Computed values

According to DFT-r2SCAN, an O atom (bonded to 3 Ga; 3.47 Å from the defect) at interstitial H (charge -1; as a hydroxyl; nearest metals Ga at 2.4 Å, Ga at 2.4 Å, Zn at 2.9 Å, Ga at 2.9 Å and Ga at 3.3 Å) in gallium zinc oxide (amorphous, 5 Ga per 1 Zn) (remark: such values missed their lab check; a learned potential made the glass; metals trap two of the electrons, and in HSE06 such forms are almost never as stable as charge +1) has a ¹⁷O quadrupole coupling constant (C_Q) of 6.06 MHz and a quadrupolar asymmetry of 0.43.
At the DFT-PBEsol level, a $\mathrm{C_{i}}$ center in Si (net charge: +1, unpaired electrons: 1) (remark: from a small supercell, whose images affect the defect strongly) shows a nearest-neighbor C–Si distance of 1.77 Å, a k$_{stretch}$(C–Si) for the nearest Si of 19.6 eV/Å², a d(C–Si) for the 2nd–3rd nearest Si atoms of 1.84 Å and a bond-stretching force constant between carbon and each of its 2nd to 3rd closest silicon atoms of 13.5 eV/Å².
At the PBEsol ΔSCF on r2SCAN geometries level, the $\mathrm{Ag_{Zn}}$-$\mathrm{H_{i}}$ associate in ZnO (charge 0, atom: O with 3 Zn at 1.92 to 1.95 Å and 1 Ag at 2.20 Å, 2.2 Å from the defect) (remark: such values missed their lab check) shows a binding-energy shift of the O 1s photoemission peak from its position in the defect-free material of -0.47 eV.
According to rev-vdW-DF2, gaseous Zn(tmeda)(C8H4F3O2S)2 (C8H4F3O2S has SMILES O=C(C=C([O-])C(F)(F)F)c1cccs1) (from the crystal with space group P21/c, 4 formula units per primitive cell) has a dipole moment magnitude of 0.71 D, a lowest vibrational frequency in the harmonic approximation of 8 1/cm, a mean r(Zn–O) of 2.095 Å and a mean r(Zn–N) of 2.196 Å.
At the DFT-HSE06 level, MoS$_{2}$ (2H, freestanding monolayer, 4% biaxial tension) with Nb in place of one Mo atom (remark: not checked against measurements) shows a ΔH$_{f}$ of the neutral defect from bcc Nb and bcc Mo of -0.97 eV.
According to RPBE//rev-vdW-DF2, the elementary step NH$_{2}$* + * → NH* + H* on TaSi$_{2}$(10-12) with Si termination (remark: the surface itself rearranges) has a barrier height from the adsorbed reactant to the transition state of 1.45 eV.
According to DFT-r2SCAN, Nb (Im-3m) (in tension along [110], other stresses relaxed) (remark: the structure may change to another form before the highest stress; past the first instability in r2SCAN) has a separation of the neighboring niobium atoms pulled apart most under tensile loading to 30% strain of 3.411 Å, a separation of the neighboring niobium atoms pulled apart most under tensile loading to 32.5% strain of 3.460 Å, a separation of the neighboring niobium atoms pulled apart most under tensile loading to 35% strain of 3.509 Å, a separation of the neighboring niobium atoms pulled apart most under tensile loading to 37.5% strain of 3.559 Å, a separation of the neighboring niobium atoms pulled apart most under tensile loading to 40% strain of 3.610 Å and a separation of the neighboring niobium atoms pulled apart most under tensile loading to 42.5% strain of 3.661 Å.
At the ωB97M-V/SMD//B3LYP-D4 level, the aqueous cleavage of the Al-F bond of [AlF(H2O)4-F]⁺ by F⁻ (3 further explicit waters, etchant at 1 mol/L, a path on which the metal first binds the new group) (remark: this method missed its lab check) shows a relative electronic energy of the pre-reactive complex (separated reactants set to zero) of -96.5 kJ mol⁻¹, a ΔE‡_el (separated reactants → TS1, Al-F bond formation) of -56.7 kJ mol⁻¹, an E$_{el}$(intermediate) − E$_{el}$(separated reactants) with the bond intact and a new non-H2O ligand on the metal of -118.9 kJ mol⁻¹, an electronic energy of the second transition state (Al–F bond breaking) with respect to the isolated reactants of -56.0 kJ mol⁻¹ and an electronic energy of the product complex relative to the isolated reactants of -99.1 kJ mol⁻¹.
According to r2SCAN+rVV10, an O atom (bonded to H and C, and to Hf of the surface) of intact adsorbed HCOOH on clean (-111) face of HfO$_{2}$ in the monoclinic phase (θ = 0.76 nm⁻²) (remark: at best metastable, as a reacted form is lower) has an O–H bond length of 0.96 Å, an O–C bond length of 1.53 Å, an O–Hf bond length to the surface of 2.28 Å and a height relative to the topmost heavy atom of the surface before adsorption of 1.2 Å.
According to harmonic transition-state theory on RPBE//rev-vdW-DF2, the reaction Mo(CH2CHCH2)Cp(CO)* → MoCp(CO)* + CH2CHCH2* on Mo(110) has a log10 of the forward rate constant in s⁻¹ at 200 °C of 11.1, a log10 of the forward rate constant in s⁻¹ at 300 °C of 11.5 and a log10 of the forward rate constant in s⁻¹ at 400 °C of 11.8.
At the RPBE-D3//r2SCAN+rVV10 level, MoO$_{2}$Cl$_{2}$ on bare, buckled-dimer Si$_{0.5}$Ge$_{0.5}$(100) with p(2×2) periodicity (coverage 0.82 per nm², reacted: split into MoO2Cl (on Ge and Si) and Cl (on Si), 1 Mo-Cl bond opened) (remark: the same calculation in r2SCAN+rVV10 missed its lab check; one random arrangement of the alloy; other products may be lower) shows a reaction energy for chemisorption from the gas, with reaction at the surface (negative = exothermic) of -2.55 eV.
According to r2SCAN-D4//PBE0-D3(BJ), the gas-phase reaction Hf(CH3O)(MeCp)2(CH3) → Hf(cyclo[C(CH2)CHCHCHCH])(MeCp)(CH3) + CH3OH (remark: not checked against measurements) has an enthalpy of reaction at 298 K of 236.3 kJ mol⁻¹.
According to RPA@PBEsol//r2SCAN+rVV10, H$_{2}$S-adsorbed α-cristobalite SiO$_{2}$ (101) surface, 4.9 single silanol groups/nm² (not dissociated, surface concentration 0.61E14 cm-2) (remark: the same calculation in CCSD(T)-corrected RPA+rSE missed its lab check) has a binding energy to the surface (negative if bound) of -0.31 eV.
At the DD-PBE0 level, amorphous indium gallium zinc oxide (In:Ga:Zn = 1:4:1 in atomic ratio) with interstitial oxygen (at a site where it rests at charge 0 as a peroxide ion, with O bonded to Ga at 1.90 Å, Zn at 2.00 Å, and O bonded to Ga at 2.00 Å, Ga at 2.18 Å, Fermi level at the conduction band minimum, against ½O2) (remark: a learned potential made the glass; not checked against measurements, and a related check on crystals missed; a single hole may be bound too weakly; one site in one model) shows a formation energy of the defect in the -1 charge state of -0.97 eV.
At the DFT-HSE06 level, a $\mathrm{V_{Ge}}$ center in rutile GeO$_{2}$ (charge -3, spin 1/2, about C1 symmetry, nucleus: O with 3 Ge at 1.87 to 1.91 Å, 2.65 Å from the atom with the most spin) shows a p-projected spin magnetization within the atom's PAW sphere of 0.017 electrons.
At the r2SCAN ΔSCF on r2SCAN+rVV10 geometries level, a surface O atom (bonded to H and Ga, and to Ga of the adsorbate; donating an H bond to O; level with the adsorbate-free surface's top heavy atom) beside intact adsorbed GaMe3 on OH-terminated amorphous InGaZnO$_{4}$ (6.9 OH nm⁻²) (θ = 0.86 nm⁻²) (remark: its lab check passed, but had no case like this; one small patch, and a learned potential made the glass; the surface is metastable, as it has a lower form; at best metastable, as a reacted form is lower) shows a binding energy E$_{b}$ of the oxygen 1s level with respect to the vacuum level of the surface without adsorbates (calibrated to one measured line) of 536.80 eV, an O 1s CLS relative to the substrate component of 2.25 eV, an initial-state contribution to the substrate-referenced oxygen 1s binding-energy shift of 0.95 eV and a final-state term of ΔE$_{B}$(O 1s) relative to the substrate peak of 1.30 eV.